Calculated properties

high-temperature tetragonal niobium oxide phosphate, neutral Nb monovacancy, 28-site supercell; DFT (PBEsol); mean outward shift of the defect site's first shell of neighbours: 0.037 Å; largest shift of a host atom: 0.193 Å
ordered Ge0.75Sn0.25 in C2/m, (110) surface, film thickness: 4.0 Å, termination: H; r2SCAN meta-GGA; electron affinity: 3.09 eV
ordered InSe0.5S0.5 in P-3m1; LDA (VWN); electron effective mass: 0.07 electron masses
Al3As2P in Cmc21; DFT (PBE); mean distance from As to its 4 nearest neighbours: 2.479 Å
aluminium oxide in Pnnm, (010) surface, 9.7 Å slab; r2SCAN meta-GGA (remark: doubtful: it includes the strain energy of another functional's geometry); surface energy: 1.83 J/m²; vs experimental value: Al2O3 (phase not stated): mean surface energy = 0.9 J/m²
Cd5HgSe3Te3 in Cm; Stillinger-Weber (force field); bulk modulus: 47 GPa
AlGa5As2Sb4 in C222; PET-OMat-S (machine-learned potential); formation energy: -0.18 eV per atom
Ni6CuAu5 in Pmm2; PET-OMat-S (machine-learned potential); highest zone-centre vibration of the computed cell: 270.9 cm⁻¹
normal spinel dizinc stannate; DFT (PBE); formation energy: -1.39 eV per atom
hexagonal LiZnSb in P63mc, (10-10) surface, 15.5 Å film; HSE06@PBE; calculated band gap: 0.81 eV
beta-vanadia, neutral vanadium monovacancy (9-fold site), 28-site supercell; PBE+D3(BJ); largest shift of a host atom: 1.023 Å
MgB2TiO6 in R-3, neutral B monovacancy, 40-atom simulation cell, with respect to the elemental phases; DFT (PBEsol); formation energy: 10.43 eV